Relaxed structures from a DFT study of the reaction SiH2(g) + NH2* → NH(SiH3)* (insertion in a surface bond) at a surface In atom on otherwise H-covered InN(0001)

They can include metastable forms and reference structures, such as a clean host or a free molecule. Learned potentials proposed many of the starting structures, and made any amorphous part.

A slab (B3F9H21In48N49Si), relaxed in r2SCAN+rVV10 with the first 45 atoms held:
131
Lattice="12.2549 0 0 -6.1275 10.6131 0 0 0 27.5" pbc="T T F"
F 3.507 1.156 6
F 9.5 2.459 6
F -0.753 3.46 6
F -2.62 4.693 6
F 3.373 5.997 6
F 5.375 6.998 6
F 3.507 8.231 6
F -2.754 9.535 6
F -0.753 10.536 6
B 4.085 0 6.457
B -2.042 3.538 6.457
B 4.085 7.075 6.457
H 10.213 0 6.987
H 1.021 1.769 6.987
H 7.149 1.769 6.987
H 4.085 3.538 6.987
H 1.021 5.307 6.987
H 7.149 5.307 6.987
H -2.043 7.075 6.987
H -5.106 8.844 6.987
H 1.021 8.844 6.987
N 4.085 0 7.997
N 10.213 0 7.997
N 1.021 1.769 7.997
N 7.149 1.769 7.997
N -2.042 3.538 7.997
N 4.085 3.538 7.997
N 1.021 5.307 7.997
N 7.149 5.307 7.997
N -2.043 7.075 7.997
N 4.085 7.075 7.997
N -5.106 8.844 7.997
N 1.021 8.844 7.997
In 2.042 0 8.685
In 8.17 0 8.685
In -1.021 1.769 8.685
In 5.106 1.769 8.685
In 2.042 3.538 8.685
In 8.17 3.538 8.685
In -1.021 5.307 8.685
In 5.106 5.307 8.685
In -4.085 7.075 8.685
In 2.042 7.075 8.685
In -1.021 8.844 8.685
In 5.106 8.844 8.685
N -1.02 1.767 10.848
N 5.11 1.774 10.841
N 2.041 3.538 10.827
N 8.167 3.543 10.848
N -1.021 5.314 10.849
N 5.108 5.306 10.848
N -4.083 7.075 10.83
N -1.018 8.835 10.839
N 5.11 8.842 10.85
N -4.094 10.611 10.84
N 2.042 10.608 10.826
N 2.041 7.077 10.851
In 1.025 1.767 11.547
In 7.153 1.766 11.539
In 4.083 3.538 11.544
In 1.022 5.306 11.545
In -2.043 10.609 11.531
In 4.084 10.61 11.542
In -2.041 3.541 11.556
In 7.147 5.312 11.552
In -2.045 7.081 11.559
In 4.085 7.074 11.566
In -5.102 8.843 11.553
In 1.015 8.845 11.553
N 1.033 1.771 13.693
N 7.162 1.756 13.681
N -2.04 3.545 13.746
N 4.074 3.532 13.688
N 1.027 5.301 13.694
N 7.144 5.318 13.705
N -2.053 7.089 13.709
N -5.091 8.837 13.7
N 1.008 8.854 13.701
N -2.044 10.607 13.689
N 4.079 10.607 13.689
N 4.086 7.071 13.761
In 2.043 0 14.408
In -1.001 1.738 14.378
In 5.116 1.766 14.369
In 2.042 3.536 14.436
In 8.133 3.534 14.383
In -1.003 5.348 14.395
In 5.114 5.261 14.409
In 2 7.083 14.395
In -1.027 8.849 14.435
In 5.134 8.874 14.395
In 2.045 10.608 14.435
In 8.169 7.075 14.459
N 5.145 1.788 16.495
N 2.029 0.004 16.552
N 11.243 1.736 16.551
N 2.036 3.544 16.562
N 8.137 3.545 16.559
N 5.101 5.256 16.604
N -0.998 5.351 16.573
N 1.996 7.085 16.571
N 8.162 7.065 16.587
N -1.027 8.848 16.591
N 5.135 8.872 16.572
N 2.059 10.601 16.558
In -2.038 3.545 16.877
In 4.078 7.08 16.889
In 4.09 0.044 17.135
In 7.158 1.743 17.337
In 1.026 1.776 17.351
In 4.065 3.49 17.373
In 1.037 5.289 17.398
In 7.159 5.32 17.409
In -2.063 7.094 17.401
In -5.077 8.844 17.385
In 1.015 8.875 17.39
In 4.063 10.612 17.397
H 10.25 0.006 19.129
H 1.029 1.711 19.091
H 7.103 1.713 19.076
H 7.089 5.242 19.143
H 1.069 5.303 19.135
H -2.035 7.096 19.139
H -5.031 8.918 19.125
H 0.975 8.886 19.13
N 4.004 0.604 19.378
H 3.146 0.188 19.739
H 4.773 0.127 19.845
Si 4.043 2.413 19.756
H 2.867 2.646 20.629
H 5.266 2.589 20.576

A slab (B3F9H21In48N49Si), relaxed in r2SCAN+rVV10 with the first 45 atoms held:
131
Lattice="12.2549 0 0 -6.1275 10.6131 0 0 0 27.5" pbc="T T F"
F 3.507 1.156 6
F 9.5 2.459 6
F -0.753 3.46 6
F -2.62 4.693 6
F 3.373 5.997 6
F 5.375 6.998 6
F 3.507 8.231 6
F -2.754 9.535 6
F -0.753 10.536 6
B 4.085 0 6.457
B -2.042 3.538 6.457
B 4.085 7.075 6.457
H 10.213 0 6.987
H 1.021 1.769 6.987
H 7.149 1.769 6.987
H 4.085 3.538 6.987
H 1.021 5.307 6.987
H 7.149 5.307 6.987
H -2.043 7.075 6.987
H -5.106 8.844 6.987
H 1.021 8.844 6.987
N 4.085 0 7.997
N 10.213 0 7.997
N 1.021 1.769 7.997
N 7.149 1.769 7.997
N -2.042 3.538 7.997
N 4.085 3.538 7.997
N 1.021 5.307 7.997
N 7.149 5.307 7.997
N -2.043 7.075 7.997
N 4.085 7.075 7.997
N -5.106 8.844 7.997
N 1.021 8.844 7.997
In 2.042 0 8.685
In 8.17 0 8.685
In -1.021 1.769 8.685
In 5.106 1.769 8.685
In 2.042 3.538 8.685
In 8.17 3.538 8.685
In -1.021 5.307 8.685
In 5.106 5.307 8.685
In -4.085 7.075 8.685
In 2.042 7.075 8.685
In -1.021 8.844 8.685
In 5.106 8.844 8.685
N -1.02 1.767 10.849
N 5.11 1.774 10.842
N 2.042 3.535 10.83
N 8.169 3.542 10.848
N -1.023 5.316 10.849
N -4.081 7.078 10.83
N -1.018 8.833 10.836
N 5.112 8.845 10.85
N -4.095 10.609 10.836
N 2.04 10.607 10.826
N 5.107 5.305 10.851
N 2.038 7.081 10.851
In 1.025 1.761 11.547
In 7.153 1.765 11.539
In 4.084 3.535 11.55
In 1.021 5.307 11.539
In 7.151 5.314 11.546
In -2.045 10.605 11.526
In 4.081 10.61 11.542
In -2.039 3.541 11.556
In -2.043 7.084 11.566
In 4.084 7.078 11.559
In -5.1 8.844 11.558
In 1.01 8.848 11.561
N 1.033 1.758 13.693
N 7.164 1.754 13.681
N -2.036 3.545 13.745
N 4.078 3.526 13.704
N 1.024 5.302 13.688
N 7.152 5.322 13.698
N -2.05 7.095 13.717
N -5.086 8.84 13.704
N 0.998 8.861 13.709
N -2.049 10.599 13.675
N 4.073 10.607 13.689
N 4.082 7.079 13.753
In -1.002 1.734 14.376
In 5.118 1.737 14.365
In 2.027 3.532 14.41
In 8.135 3.535 14.376
In 5.121 5.277 14.38
In -1.004 5.352 14.396
In 1.995 7.087 14.386
In 5.138 8.88 14.39
In -4.07 10.609 14.438
In 2.043 10.608 14.446
In -4.083 7.078 14.464
In -1.037 8.863 14.466
N 5.15 1.741 16.489
N 11.243 1.73 16.547
N 8.146 3.553 16.547
N 2.027 3.529 16.551
N -0.984 5.345 16.577
N 5.11 5.274 16.589
N 1.991 7.083 16.559
N 8.165 7.064 16.594
N -1.041 8.86 16.61
N 5.128 8.876 16.563
N -4.09 10.605 16.569
N 2.048 10.608 16.574
In -2.03 3.542 16.873
In 4.069 7.092 16.878
In 4.079 3.459 17.133
In 7.158 1.754 17.337
In 4.079 0.014 17.366
In 1.024 1.748 17.357
In 1.045 5.29 17.39
In 7.171 5.322 17.401
In -2.055 7.096 17.408
In -5.083 8.845 17.396
In 1 8.874 17.4
In 4.059 10.61 17.399
H 10.251 0.019 19.13
H 1.011 1.892 19.091
H 7.085 1.903 19.072
H 7.008 5.187 19.131
H 1.184 5.256 19.127
H -2.035 7.016 19.143
H 1.055 8.827 19.134
H 7.127 8.847 19.132
N 4.078 2.909 19.373
Si 4.062 1.093 19.745
H 4.913 3.333 19.775
H 3.279 3.363 19.811
H 2.859 0.91 20.592
H 5.259 0.882 20.595
